Simulation summary

compound & symmetry & system & theory & remark & result \\
\hline
the reaction Ru(Cp)* + O* → Ru* + cyclo[CH(O)CHCHCHCH]* on Ru(0001) & - & - & RPBE//rev-vdW-DF2 & this method puts whole depositions too far uphill & reaction energy at infinite separation of the adsorbed species 1.96 eV \\
F_O defect in amorphous InGaZnO$_4$ with a low mass density of 5.24 g cm⁻³ & - & for E$_F$ at the conduction band minimum and ½F$_2$ and ½O$_2$ reservoirs, at the oxygen site formerly bound to gallium at 1.84 and 1.84 Å and zinc at 2.04 Å & DD-PBE0 & a learned potential made the glass; not checked against measurements; one site in one model; the ion has left its site, so it's more like an interstitial near a neutral vacancy & charged-state formation energy (q = -1) 0.06 eV \\
titanium disilicide & Fddd & randomly distributed substitutional P on Si sites, Si-site fraction 4%, overall site fraction 2.9/100 & LDA on PBEsol geometries & - & DOS at E$_F$ 0.36 states/(eV atom) \\
α-quartz silicon dioxide & - & (K$_\text{i}$–B$_\text{Si}$) defect complex, charge 0, C1 symmetry, local vibrational mode: the highest of 2, in a phonon gap & r2SCAN & the structure may be metastable in r2SCAN & KE(defect B)/KE(mode) 0.36; fraction of the mode's kinetic energy on a nearby Si atom (larger contribution of 2 such atoms) 0.16; mode kinetic energy fraction on O at 1.43 Å from the defect's B 0.09; mode kinetic energy fraction on the smaller contributor of 2 nearby Si atoms 0.08; fraction of the mode's kinetic energy on a nearby O atom 0.07; mode kinetic energy fraction on O at 1.44 Å from the defect's B 0.04 \\
the aqueous cleavage of the Si-N bond of Si(CH3)(NH2)2-NHSiH3 (a cluster model of SiCN) by water (helped by H3PO4) & - & 3 further explicit waters, etchant at 1 mol/L, associative path & ωB97M-V/SMD//B3LYP-D4 & this method missed its lab check; the change with temperature is unreliable; probably overstates the barrier, as another protonated group would leave first; ωB97M-V's Si-N barriers are far below those from measured etch rates & activation free energy at 80 °C (largest rise from the reactants or any earlier minimum) 46.0 kJ mol⁻¹; log10 k (Eyring, per bond, k in s⁻¹, 80 °C, 1 M etchant) 6.1; activation free energy at 160 °C (largest rise from the reactants or any earlier minimum) 47.8 kJ mol⁻¹; log10 k (Eyring, per bond, k in s⁻¹, 160 °C, 1 M etchant) 7.2 \\
the transition state of the gas-phase protolysis TaF5 + HCOOH → Ta(HCOO)F4 + HF & - & singlet path & ωB97X-D3(BJ) & - & distance between the Ta and F atoms of the bond being broken 2.30 Å; Mayer bond order of the breaking Ta–F bond 0.31; distance between the H and O atoms of the bond being broken 1.56 Å; Mayer bond order of the breaking H–O bond 0.09; bond-forming Ta···O distance 2.13 Å; Mayer bond index for the forming Ta-O bond 0.84 \\
La-doped wurtzite Al$_{0.67}$Sc$_{0.33}$N with La on 2.08% of cation sites & - & zero stress, single Al$_{31}$Sc$_{16}$LaN$_{48}$ SQS, lowest-energy unconstrained switching path found, 48 f.u. reversed & PBEsol & not checked against measurements & energy barrier for polarization reversal 69.4 meV per formula unit \\
pristine monoclinic HfO$_2$($\bar{1}$11) & - & etch step SF6(g) → 3 F (each on 1 Hf) + SF3 (near the surface, with no covalent bond to it), where the SF3 is held as a cation (SF6 breaking its S-F bond), periodic surface cell, 1.31 nm² in area & r2SCAN+rVV10 & - & change in zero-point energy on adsorption, before reaction 0.01 eV \\
an interstitial O2 molecule in amorphous In-Ga-Zn oxide (In:Ga:Zn = 1:2:1) & - & at a site beside a void where it rests at charge 0 as a triplet O2 molecule, with O bonded to In at 2.59 Å, and O bonded to In at 2.45 Å, Fermi level at the conduction band minimum, against O2 gas & HISS & a learned potential made the glass; not checked against measurements, and a related check on crystals missed; without dispersion; one site in one model & charged-state formation energy (q = 0) 0.66 eV; charged-state formation energy (q = -2) -2.18 eV \\
binding of neutral C$_2$H$_4$O$_3$ to [TaO(OH)$_3$(H$_2$O)$_2$] in water yielding [Ta(C$_2$H$_2$O$_3$)(OH)$_3$(H$_2$O)] and 2 H$_2$O & - & ligand, in any protonation state: glycolate & r2SCAN-D4/SMD//B3LYP-D4 with no outer waters & not checked against measurements, and ωB97M-V/SMD's mean absolute error on binding constants is 8.1 log units & logarithm of the equilibrium constant (log_10 K) at 25 °C 10.4 \\
O vacancy with 2 added H atoms near the amorphous HfO$_2$/amorphous SiO$_2$ interface & - & 0.3 Å into the a-HfO$_2$ from interface 1 & HISS & one site in one model; a lower structure may be missing; the passivant doesn't stay bonded at the defect; a nearby site is lower; a lower state of another sort isn't counted; an unsure charge correction; not checked against measurements & E$_b$ relative to 2 free H atoms (positive if bound), E$_F$ at the VBM of a-HfO$_2$ 10.26 eV \\
amorphous InGaZnO_x (In/Ga/Zn molar ratio 4/1/1) & - & In atom (neighbours O at 2.10, 2.12, 2.17, 2.18, 2.18 and 2.35 Å; nearest metal In at 3.03 Å), defect-free quenched configuration #3 & LAK ΔSCF on r2SCAN geometries & not checked against measurements; a learned potential made the glass & In 3d BE shift vs. mean In BE of the defect-free film -0.11 eV \\
clean 2×1-reconstructed Si(001) surface with one Sb impurity just beneath the reaction site & - & reaction SiH3CH3(g) → SiH2CH3* + H* (dissociative adsorption) at the two atoms of one dimer (bare Si and bare Si), slab model with a 2.36 nm² lateral cell & r2SCAN+rVV10 & not checked against measurements & adsorption energy of the reactant before it reacts (negative values mean binding) -0.59 eV; reaction energy relative to the separated reactants -2.19 eV \\
Si_B in free-standing monolayer h-BN & - & - & HSE06 & the conduction band edge is a weakly bound state; such values missed their lab check & (0/1+) thermodynamic transition level below the conduction band edge 4.03 eV; (1-/0) thermodynamic transition level below the conduction band edge 1.28 eV \\
gas-phase ion-pair formation e⁻ + TaCl5(PMe3) → TaCl4(PMe3)⁺ + Cl⁻ + e⁻ & - & - & ωB97M-V//ωB97X-D3(BJ) & not checked against measurements & 0 K thermochemical threshold energy 6.60 eV \\
C$_2$H$_4$ on CsCl-type RuSi(110) terminated by both Ru and Si & - & - & RPBE//rev-vdW-DF2 & the same calculation in rev-vdW-DF2 missed its lab check & E$_{ad}$ (negative = bound) -0.29 eV; energy of formation from CH$_4$(g) and H$_2$(g) 2.14 eV \\
amorphous InGaZnO_x (In/Ga/Zn molar ratio 2/1/1) & - & In atom (neighbours O at 2.10, 2.11, 2.20 and 2.22 Å; H at 1.80 Å; nearest metal In at 3.28 Å; 1.8 Å from the defect) at an O vacancy holding one H (charge +1; as H on metal; the missing O was bonded to 3 In and 1 Zn; nearest metals In at 1.9 Å, In at 2.5 Å, Zn at 2.6 Å, In at 2.7 Å and In at 3.3 Å) & HSE06 ΔSCF on r2SCAN geometries & not checked against measurements; a learned potential made the glass; includes a lasting rearrangement of the glass; without the cell's charged background, about 0.2 eV higher per unit of positive charge & In 3d BE shift vs. mean In BE of the defect-free film -0.15 eV \\
first transition state in the aqueous oxidation of the Si-H bond of Si(OSiH3)3-H (a cluster model of silicon's native oxide) by ClO⁻ & - & 3 further explicit waters, etchant at 1 mol/L, multistep oxidation; at this point: Si-O forms & B3LYP-D4/C-PCM & - & silicon–hydrogen separation along the bond to the leaving group 1.460 Å; unsigned wavenumber of the imaginary mode 50 cm⁻¹; d(Si–O) of the forming bond 2.429 Å; angle between the incoming and leaving groups at the reaction center 75 deg \\
amorphous InGaZnO_x (In/Ga/Zn molar ratio 2/2/1) & - & O atom (bonded to 1 In and 2 Ga; 3.24 Å from the defect) at interstitial H (charge -1; as a hydroxyl; nearest metals Ga at 2.6 Å, In at 2.6 Å, Ga at 2.6 Å, In at 2.7 Å and Ga at 3.1 Å) & LAK on r2SCAN geometries & such values missed their lab check; a learned potential made the glass; it may ionize in a larger cell; metals trap two of the electrons, and in HSE06 such forms are almost never as stable as charge +1 & NQCC C_Q for ¹⁷O 5.14 MHz \\
monoclinic zirconium oxide & P2$_1$/c & (H$_\text{i}$–C$_\text{O}$) defect complex, charge 0, spin 1/2, on the O site with 3 Zr at a mean 2.09 Å, about C1 symmetry, nucleus: O with 3 Zr at 2.06 to 2.16 Å, 2.9 Å from the atom with the most spin & PBEsol on HSE06 geometries & this charge is never the stable one & a$_{iso}$(¹⁷O) -7.95 MHz; anisotropic ¹⁷O hyperfine coupling constant b (A∥ = a + 2b) -5.08 MHz; ¹⁷O C$_Q$ -0.56 MHz; Voronoi atomic spin population ρ 0.037 electrons \\
one Zn atom on free-standing monolayer 1H-WS2 with two neighbouring S vacancies in the upper face & - & at the transition state for passing through & r2SCAN+rVV10 & - & Δz from the sheet mid-plane (positive upward) -0.58 Å; electrons lost by Zn according to Bader charge analysis 0.26 e; Hirshfeld magnetic moment of Zn 0.00 Bohr magnetons; total magnetic moment 0 Bohr magnetons; nearest-neighbor Zn–S distance 2.15 Å; nearest-neighbor Zn–W distance 2.37 Å \\
[1$\bar{1}$0] symmetric tilt grain boundary Σ17(334) of body-centred cubic Fe & - & - & RPBE & not checked against measurements & W$_{sep}$ 3.34 J m-2 \\
CO$_2$ on an initially clean (010) face of NiSi, orthorhombic Pnma cell, shortest axis b & - & associative (non-dissociative) adsorption at 0.89 nm⁻² & r2SCAN+rVV10 & the thin slab distorts; the surface is metastable, as it has a lower form & shortest bond from adsorbate C to surface Si 1.97 Å; shortest bond from adsorbate O to surface Si 1.68 Å; maximum change in C–O bond length upon adsorption 0.228 Å \\
the gas-phase reaction GeH2(PH3) → GeH2 + PH3 & - & - & CCSD(T)//PBE0-D3(BJ) & not checked against measurements & bond dissociation enthalpy (BDE) at 298 K 80.4 kJ mol⁻¹ \\
In2O3 (Ia-3) with Ga on 1.56% of the In sites (4.8×10²⁰ cm⁻³) & - & periodic array of neutral dopants, site beside 6 O, at the undoped r2SCAN lattice, site symmetry -3, no spin-orbit coupling & TASK on r2SCAN geometries & not checked against measurements; another form is close in energy, and other methods may prefer it & theoretical gap between occupied and unoccupied bands of the doped supercell at the sampled k-points 2.649 eV \\
β-silicon nitride & P6$_3$/m & Nb$_\text{Si}$, spin-polarized, total moment 2 μB at charge state -1 and 1 μB at charge state -2 & DD-r2SCAN + one-dimensional multiphonon theory with HSE06 coupling & such values missed their lab check badly, and real capture can be far faster & direct nonradiative multiphonon electron capture cross section at T = 300 K, initial charge state -1 3.9e-17 cm² \\
single Cu adatom on the Mo_0.75Ir_0.25 top layer of Mo(110) & - & - & transition-state theory on RPBE with r2SCAN+rVV10's prefactor & not checked against measurements; the added element's arrangement is assumed & adatom hop rate per path along the easy diffusion direction at 25 °C 3.6e+06 s⁻¹; adatom hop rate per path along the easy diffusion direction at 100 °C 5.2e+07 s⁻¹; adatom hop rate per path along the easy diffusion direction at 250 °C 1.1e+09 s⁻¹; adatom hop rate per path along the easy diffusion direction at 400 °C 6e+09 s⁻¹ \\
a (100) superlattice of rutile TiO2 and ZrO2 & - & 5 and 1 cation planes in turn, stress-free, space group P2, the ideal rutile cell's axes & PBEsol & not checked against measurements; the rutile cell can't hold a distortion that may lower it & cell length a 4.639 Å; b lattice parameter 4.629 Å; length of lattice vector c 3.010 Å; cell volume per formula unit 32.31 Å³; max. cell-angle deviation from 90° 0.2 deg \\
gaseous CoBr(CO)3 & - & name: bromotricarbonylcobalt & ωB97M-V//ωB97X-D3(BJ) & a ground state's spin is unsure & spin multiplicity of the lowest electronic state 3 \\
reaction Ni(dmap)2* → Ni(dmap)* + dmap* on Al/Ni-terminated NiAl(110) & - & dmap: 1-dimethylamino-2-propoxide & r2SCAN+rVV10//rev-vdW-DF2 & the same calculation in rev-vdW-DF2 missed its lab check; the barrier may be far too high, as the path may not begin at the reactant's lowest pose; DFT didn't follow the whole path & activation barrier relative to the adsorbed reactant 1.10 eV; apparent activation energy relative to the gas-phase reactant -1.40 eV \\
CoSi$_2$(111) (bare, Si-Co-Si termination) & - & Zr atom (bonded to 4 Cl, and to Co and 2 Si of the surface) of intact adsorbed ZrCl4, adsorbed at an areal density of 0.91/nm² & RPBE ΔSCF on r2SCAN+rVV10 geometries & its lab check passed, but had no case like this; its calibration, in a metal, may not carry over; at best metastable, as a reacted form is lower; less sure for a transition metal in a compound & Zr 3d5/2 BE (vs. E$_F$, one-point calibration to experiment) 180.58 eV \\
Ta–N bond cleavage in TaO(OH)$_2$-NHTaO(OH)$_2$ (a cluster model of an oxidized tantalum nitride surface) by H$_3$PO$_4$ in aqueous solution & - & 3 additional explicit water molecules, 1 M etchant, alternative to the lowest pathway found, incoming group binds to the metal first & LC-ωPBE-D3(BJ)/SMD//B3LYP-D4 & this method missed its lab check; the metal has fewer neighbors than in many solids, so may react far more easily than its film; the metal may hold too few waters; ωB97M-V's barriers on metals are below measured ones; forms with a further bridge, which can be much lower, were left out & activation free energy at 25 °C (largest rise from the reactants or any earlier minimum) 74.1 kJ mol⁻¹ \\